r2SCAN+rVV10 predicts that 1T-NbTe$_2$ (+1.5% uniaxial strain along [11-20]) has a calculated E$_{gap}$ of 0.00 eV. In the lab, unstrained NbTe2 (C2/m) shows a band gap of 0 eV (a metal, no gap).
HSE06 predicts that MgTi2O5 [Cmcm] has a calculated E$_{gap}$ of 4.67 eV. In the lab, it shows a band gap of 3.4 eV (pseudobrookite).